Q: What does r²SCAN with HSE06 band edges give for an oxygen vacancy defect in ZrK₂Si₃O₉ (No. 176) (6h position, fractional coordinates 0.48, 0.39, 0.25)?
A: The (0/2+) charge transition level above the VBM is 3.06 eV, the (0/2+) charge transition level below the CBM is 3.62 eV, the acceptor ionization energy (1−/0) is 6.54 eV and the (1−/0) charge transition level below the CBM is 0.13 eV.

Q: What does r²SCAN with HSE06 band edges give for C on O's site in Cu2MgO4 (I41/a) (remark: further charges may be stable)?
A: The (1+/3+) charge transition level above the VBM is 1.15 eV and the (1+/3+) charge transition level below the CBM is 0.97 eV.

Q: What does r²SCAN+rVV10 with HSE06 band edges give for hydrogen at an interstitial site in NbOF₃ (No. 63)?
A: The (0/1+) charge transition level above the VBM is 4.03 eV and the donor ionization energy (0/1+) is 0.01 eV.

Task: estimate the HSE06 result for interstitial Y in YAgSe2 (P212121) (remark: From another starting structure this defect rearranged the whole cell, so a lower form exists, its energies are upper limits, and its levels may be wrong).
Answer: (2+/3+) charge transition level above the VBM 1.44 eV, (2+/3+) charge transition level below the CBM 0.61 eV, (1+/2+) charge transition level above the VBM 1.86 eV, (1+/2+) charge transition level below the CBM 0.20 eV, (0/1+) charge transition level above the VBM 1.91 eV and donor ionization energy (0/1+) 0.15 eV

Q: What does HSE06 give for an oxygen antisite on the bromine site in NaBr·2H₂O (No. 14)?
A: The (1−/1+) charge transition level above the VBM is 2.00 eV and the (1−/1+) charge transition level below the CBM is 3.74 eV.

Task: estimate the DD-RSH-CAM result for nitrogen incorporated on the oxygen sublattice in BiScB₂O₆ (No. 148).
Answer: (2+/3+) charge transition level above the VBM 0.39 eV, (2+/3+) charge transition level below the CBM 5.97 eV, acceptor ionization energy (1−/0) 2.49 eV and (1−/0) charge transition level below the CBM 3.87 eV

Task: estimate the HSE06 result for calcium incorporated on the hafnium sublattice next to lutetium incorporated on the hafnium sublattice in baddeleyite-type HfO₂ (remark: the host may rearrange around Ca_Hf–Lu_Hf(0); the host may rearrange around Ca_Hf–Lu_Hf(-1)).
Answer: acceptor ionization energy (1−/0) 0.85 eV and (1−/0) charge transition level below the CBM 4.84 eV

Task: estimate the HSE06 result for Ho on Na's site in NaCdAs (Pnma) (remark: further charges may be stable; 4f levels left out).
Answer: (1+/2+) charge transition level above the VBM 0.23 eV, (1+/2+) charge transition level below the CBM 0.00 eV, (0/1+) charge transition level above the VBM 0.23 eV and donor ionization energy (0/1+) 0.00 eV